Computed values

Crystal; Space group; Theory; Lowest optical-branch frequency at the BZ center (negative for an imaginary mode) [cm-1]
Sc₃Rh₂PdGa₃; P-62m, #189; PET-OMat-S (machine-learned potential); 91.83
TaMoSe₄; Pmma, #51; rVV10; 18.14